| formula | symmetry | method | plasma energy ħω_p [eV] | root-mean-square Fermi velocity [×10⁵ m/s] | ρ0λ product [×10⁻¹⁶ Ω m²] | minimum plasma energy ħω_p [eV] | max. plasma freq. [eV] | ρ × λ (best axis) [×10⁻¹⁶ Ω m²] |
|---|---|---|---|---|---|---|---|---|
| CuAg12Au5 | C2/m | r2SCAN | 7.37 | 11.8 | 11.2 | 6.95 | 7.72 | 10.2 |